r²SCAN gives monoclinic Au2CsK2P2Rb in Pm ((001) biaxial strain, ε = -2%) a volume of 30.5 Å³ per atom.

HSEsol gives orthorhombic NiSi2Y2Zn in Pmm2 (external pressure of 5 GPa) (remark: doubtful: the cell's symmetry or starting geometry may have kept it from a lower structure) a volume of 17.7 Å³ per atom.

GGA-PBEsol gives monoclinic CrS4Sc2 in C2/m a volume of 18.0 Å³ per atom.

GGA-PBEsol gives monoclinic Lu4SSe5 in Pm a volume of 26.0 Å³ per atom.

GGA-PBEsol predicts that tetragonal AlCuHg2S4 in I-42m has a volume of 21.4 Å³ per atom.

GGA-PBEsol gives CaLaGaSi in Amm2 a volume of 25.1 Å³ per atom.

PET-OMAD-S (machine-learned potential) gives trigonal BiBr6KSr in P312 a volume of 38.4 Å³ per atom.

N12 gives cubic CaLaZn4 in F-43m a volume of 20.3 Å³ per atom.